Computed values

Crystal  Symmetry  System  Method  Density of states within about 0.2 eV of the Fermi level [states/eV per atom]
(1 0 1)-oriented IrCoGe4 surface  P4/mmm  13.3 Å thick film  LDA  0.483
Sc4AuGa3  P4/mmm  (110) surface, 9.4 Å film  HSE06  0.547